We ran PET-MAD corrected by r2SCAN on Ti₂Cu (I4/mmm) and found that its latent heat of fusion per unit volume of the cold crystal is 1.94 kJ/cm³.
We ran PET-MAD corrected by r2SCAN on TiCu4 (Pnma) and found that its latent heat of fusion per unit volume of the cold crystal is 1.88 kJ/cm³.